Simulation summary

When Pd2Co [I4/mmm, #139] is calculated with DFT (r2SCAN), the cell volume per atom is 13.8 Å³ per atom. We ran DFT-PBEsol on PbIr7 [Fm-3m, #225] and found that its K0 is 324 GPa. We ran DFT-PBEsol on CoRuZr4 [I422, #97] and found that its density of states N(E) averaged over approximately EF ± 0.2 eV is 1.032 states/eV per atom. We ran DFT (r2SCAN) on InCd2SbO6 [R3, #146] (uniaxially strained by +1.5% along [0001]) and found that its reciprocal of the direction-averaged inverse hole effective mass is 2.235 m₀, its energy difference ΔE with respect to the unstrained lattice is 1.105 meV per atom and its σ_uniaxial (tensile > 0) is 2.128 GPa. When Ni3CdO4 [Pm-3n, #223] is calculated with DFT (r2SCAN), the cell volume per atom is 9.9 Å³ per atom. When Pd2PtCo [Pmm2, #25] is calculated with DFT-PBEsol, the mass per unit volume is 14.02 g/cm3, the mean NN distance is 2.637 Å, the unit-cell edge length a is 2.695 Å, the lattice parameter b is 3.769 Å, the c lattice constant is 5.443 Å and the minimum nearest-neighbour distance for Pt is 2.608 Å. We ran hybrid DFT (HSE06) on ordered Ag2ZnSn0.5Si0.5O4 [P1, #1] (biaxially strained by -1.6% in the (100) plane) and found that its unit-cell edge length a is 5.675 Å, its lattice parameter b is 5.589 Å, its c lattice constant is 7.064 Å, its mass per unit volume is 6.205 g/cm3, its mean NN distance is 1.950 Å and its shortest Sn–X distance (X in the first shell) is 1.943 Å. When Li2Lu2Pd2SiGe [R3m] is calculated with hybrid DFT (HSE06), the calculated bandgap is 0.62 eV.